DFT results

Task: estimate the PBEsol result for Cs2SnBrCl3I2 (Fmm2) (+2% biaxial strain in the (100) plane) (remark: doubtful).
Answer: mean clamped-ion dielectric constant 3.811 and directionally averaged long-wavelength refractive index 1.952